Calculated properties

| formula | space group | method | result |
|---|---|---|---|
| Cs4AsF | C2/c | r²SCAN+rVV10 | shortest Cs–F bond length 2.99 Å; shortest Cs–As bond length 3.49 Å |
| tin(II) phosphite | Cc | r²SCAN+rVV10 | b-axis hole effective mass 0.71 m_0; mh* (⊥ ab plane) 1.4 m_0; hole effective mass along the a axis 6.4 m_0 |